barium hafnium sulfide (BaHfS$_3$) in Cmmm, No. 65
functional: DFT-HSE06
calculated E$_g$^dir: 1.710 eV

CdPb$_2$SSe$_2$ in Imm2, No. 44
functional: DFT-r2SCAN
ΔH$_f$: -0.7 eV/atom

Al6PAs2Sb3 in P3m1, +0.75% biaxial strain in the (0001) plane
functional: DFT-HSE06
calculated VBM–CBM gap: 0.9 eV

Al$_2$Pd in P$\bar{6}$2m, No. 189
functional: DFT-r2SCAN
K$_0$: 136 GPa

GeNH$_6$F in R3m, No. 160
functional: rVV10
mean atomic volume: 10 Å³ per atom

Mg3Rh2PtIn3 in P-62m
functional: PET-OMat-S (machine-learned potential)
K$_0$: 90 GPa

calcium metasilicate (CaSiO$_3$) in Imma, No. 74
functional: evGW0@r²SCAN
calculated E$_g$^dir: 6.955 eV

InZr$_2$As in R3m, No. 160
functional: DFT (LDA)
density of states within about 0.2 eV of the Fermi energy: 0.522 states/eV per atom
mean Fermi velocity ⟨v$_F$⟩: 3.673 10⁵ m/s

AlLaS$_2$ in P2$_1$/m, No. 11
functional: TPSS
average electron effective mass: 0.40 m0

Cs4AuAgAs2 in C2/m
functional: PET-MAD-S 1.6 (machine-learned potential)
mean atomic volume: 37 Å³ per atom

NiAgLa$_2$Sb$_2$ in P$\bar{6}$m2, No. 187
functional: PET-OMat-S (machine-learned potential)
K$_0$: 70 GPa

tantalum pentoxide (Ta$_2$O$_5$) in Cmmm, No. 65, (010)-plane biaxial strain: +2.4%, cell clamped out of plane
functional: DFT-r2SCAN
lowest Γ-point phonon frequency excluding acoustic modes (imaginary reported as negative): -243.7 cm^-1
average high-frequency dielectric constant: 5.033
polarization-averaged long-wavelength refractive index: 2.243
experiment: unstrained Ta2O5 (phase not stated): electronic permittivity = 4.84 (from refractive index squared), refractive index = 2.28 (at 400 nm)

BiSb$_3$Se$_2$Te$_4$ in Pm, No. 6
functional: HSE06+D3(BJ)
calculated VBM–CBM gap: 0.2 eV

Sr$_2$LiNSe in P4/mmm, No. 123
functional: r²SCAN-L
mean atomic volume: 22 Å³ per atom

AlZn$_2$Y$_4$Cd in R$\bar{3}$m, No. 166
functional: DFT-PBEsol
density of states within about 0.2 eV of the Fermi energy: 0.910 states/eV per atom
G$_{VRH}$: 35.91 GPa
E$_{VRH}$: 91.18 GPa
C$_{11}$: 125.1 GPa
C$_{12}$: 41.49 GPa
C$_{13}$: 30.39 GPa

PdBa$_2$H$_4$ in I4/mmm, No. 139
functional: DFT-r2SCAN
ΔH$_f$: -0.6 eV/atom

NiIrSrBaO$_6$ in F$\bar{4}$3m, No. 216
functional: DFT-PBEsol
mean atomic volume: 12 Å³ per atom

AgNb$_2$ in P4/nmm, No. 129
functional: DFT (LDA)
density of states within about 0.2 eV of the Fermi energy: 0.834 states/eV per atom

ordered In$_{0.75}$Al$_{0.25}$P$_{0.5}$As$_{0.5}$ in Amm2, No. 38, +1.5% strain along the [001] axis, no transverse cell relaxation
functional: DFT (LDA)
calculated VBM–CBM gap: 0.2 eV

Rh$_7$Ir in Fm$\bar{3}$m, No. 225
functional: DFT-PBEsol
ΔH$_f$: 0.0 eV/atom

AuSbAs in P3m1, No. 156
functional: DFT-r2SCAN
density of states within about 0.2 eV of the Fermi energy: 0.404 states/eV per atom

CdPb$_4$Te$_5$ in R$\bar{3}$m, No. 166
functional: DFT-PBEsol
average electron effective mass: 0.13 m0

ordered ZnS$_{0.2}$Se$_{0.8}$ in I$\bar{4}$, No. 82
functional: DFT-PBEsol
Debye temperature from elastic wave velocities: 287.4 K

Zn$_2$RhSc in I4/mmm, No. 139
functional: DFT-PBEsol
calculated VBM–CBM gap: 0.0 eV